Calculated properties

r²SCAN predicts that the 119Sn Mössbauer parameters of Ga$_2$In$_8$Sn (C2/m) has a Sn IS vs. CaSnO$_3$ or SnO$_2$ of 2.89 mm/s, a tin quadrupole splitting Δ of 0.53 mm/s, an electric field gradient V$_{zz}$ at Sn of -6.26 ×10²¹ V/m² and a (V$_{xx}$ − V$_{yy}$)/V$_{zz}$ at the Sn site of 0.28. r²SCAN+rVV10 gives the 119Sn Mössbauer spectrum of BiIn4SnSe8 (R3m) a Sn IS vs. CaSnO$_3$ or SnO$_2$ of 3.69 mm/s, a tin quadrupole splitting Δ of 0.12 mm/s, an electric field gradient V$_{zz}$ at Sn of -1.47 ×10²¹ V/m² and a (V$_{xx}$ − V$_{yy}$)/V$_{zz}$ at the Sn site of 0.00. r²SCAN predicts that the 119Sn Mössbauer parameters of SiSn$_2$Ta$_5$ (I4/mcm) has a Sn IS vs. CaSnO$_3$ or SnO$_2$ of 1.45 mm/s, a tin quadrupole splitting Δ of -1.16 mm/s, an electric field gradient V$_{zz}$ at Sn of 13.7 ×10²¹ V/m² and a (V$_{xx}$ − V$_{yy}$)/V$_{zz}$ at the Sn site of 0.34. r²SCAN+rVV10 predicts that the 119Sn Mössbauer parameters of S$_4$SnSr$_2$ (P2$_1$/c) has a Sn IS vs. CaSnO$_3$ or SnO$_2$ of 1.28 mm/s, a tin quadrupole splitting Δ of 0.47 mm/s, an electric field gradient V$_{zz}$ at Sn of -5.21 ×10²¹ V/m² and a (V$_{xx}$ − V$_{yy}$)/V$_{zz}$ at the Sn site of 0.75. r²SCAN+rVV10 gives the 119Sn Mössbauer spectrum of LaSnSb2 (C2221) a Sn IS vs. CaSnO$_3$ or SnO$_2$ of 2.52 mm/s, a tin quadrupole splitting Δ of 0.48 mm/s, an electric field gradient V$_{zz}$ at Sn of -5.74 ×10²¹ V/m² and a (V$_{xx}$ − V$_{yy}$)/V$_{zz}$ at the Sn site of 0.02. r²SCAN predicts that the 119Sn Mössbauer parameters of ordered Ba$_{0.5}$Ca$_{0.5}$Sn (Cmcm) has a Sn IS vs. CaSnO$_3$ or SnO$_2$ of 2.03 mm/s, a tin quadrupole splitting Δ of 1.68 mm/s, an electric field gradient V$_{zz}$ at Sn of -19.1 ×10²¹ V/m² and a (V$_{xx}$ − V$_{yy}$)/V$_{zz}$ at the Sn site of 0.64. r²SCAN+rVV10 gives the 119Sn Mössbauer parameters of HgI$_6$Na$_2$Sn (R3) a Sn IS vs. CaSnO$_3$ or SnO$_2$ of 3.86 mm/s, a tin quadrupole splitting Δ of 0.18 mm/s, an electric field gradient V$_{zz}$ at Sn of -2.16 ×10²¹ V/m² and a (V$_{xx}$ − V$_{yy}$)/V$_{zz}$ at the Sn site of 0.00. r²SCAN predicts that the 119Sn Mössbauer parameters of LaSnZn (P6$_3$/mmc) has a Sn IS vs. CaSnO$_3$ or SnO$_2$ of 1.76 mm/s, a tin quadrupole splitting Δ of 0.57 mm/s, an electric field gradient V$_{zz}$ at Sn of -6.83 ×10²¹ V/m² and a (V$_{xx}$ − V$_{yy}$)/V$_{zz}$ at the Sn site of 0.00. r²SCAN gives the 119Sn Mössbauer parameters of L12 LaSn$_3$ (Pm$\bar{3}$m) a Sn IS vs. CaSnO$_3$ or SnO$_2$ of 2.48 mm/s, a tin quadrupole splitting Δ of -1.43 mm/s, an electric field gradient V$_{zz}$ at Sn of 17.2 ×10²¹ V/m² and a (V$_{xx}$ − V$_{yy}$)/V$_{zz}$ at the Sn site of 0.00. r²SCAN gives the 119Sn Mössbauer spectrum of InGa2Sn2 (P4/mbm) a Sn IS vs. CaSnO$_3$ or SnO$_2$ of 2.54 mm/s, a tin quadrupole splitting Δ of -0.56 mm/s, an electric field gradient V$_{zz}$ at Sn of 6.58 ×10²¹ V/m² and a (V$_{xx}$ − V$_{yy}$)/V$_{zz}$ at the Sn site of 0.33. r²SCAN gives the 119Sn Mössbauer spectrum of CoSnTeO6 (P-31c) a Sn IS vs. CaSnO$_3$ or SnO$_2$ of 0.17 mm/s, a tin quadrupole splitting Δ of -0.66 mm/s, an electric field gradient V$_{zz}$ at Sn of 7.93 ×10²¹ V/m² and a (V$_{xx}$ − V$_{yy}$)/V$_{zz}$ at the Sn site of 0.00. r²SCAN gives the 119Sn Mössbauer parameters of Nb$_2$PtSn (P4/mmm) a Sn IS vs. CaSnO$_3$ or SnO$_2$ of 1.36 mm/s, a tin quadrupole splitting Δ of 1.00 mm/s, an electric field gradient V$_{zz}$ at Sn of -12.1 ×10²¹ V/m² and a (V$_{xx}$ − V$_{yy}$)/V$_{zz}$ at the Sn site of 0.00. r²SCAN predicts that the 119Sn Mössbauer parameters of AlS$_2$Sn (R$\bar{3}$m) has a Sn IS vs. CaSnO$_3$ or SnO$_2$ of 3.00 mm/s, a tin quadrupole splitting Δ of -0.34 mm/s, an electric field gradient V$_{zz}$ at Sn of 4.16 ×10²¹ V/m² and a (V$_{xx}$ − V$_{yy}$)/V$_{zz}$ at the Sn site of 0.00. r²SCAN+rVV10 predicts that the 119Sn Mössbauer spectrum of CsSnSbS3 (P21/m) has a Sn IS vs. CaSnO$_3$ or SnO$_2$ of 3.42 mm/s, a tin quadrupole splitting Δ of 1.41 mm/s, an electric field gradient V$_{zz}$ at Sn of -17.0 ×10²¹ V/m² and a (V$_{xx}$ − V$_{yy}$)/V$_{zz}$ at the Sn site of 0.00. r²SCAN predicts that the 119Sn Mössbauer parameters of L12 Pd$_3$Sn (Pm$\bar{3}$m) has a Sn IS vs. CaSnO$_3$ or SnO$_2$ of 1.71 mm/s and a tin quadrupole splitting Δ of 0.00 mm/s. r²SCAN predicts that the 119Sn Mössbauer parameters of IrLa$_8$Sn$_2$ (C2/m) has a Sn IS vs. CaSnO$_3$ or SnO$_2$ of 1.82 mm/s, a tin quadrupole splitting Δ of 0.49 mm/s, an electric field gradient V$_{zz}$ at Sn of -5.36 ×10²¹ V/m² and a (V$_{xx}$ − V$_{yy}$)/V$_{zz}$ at the Sn site of 0.81.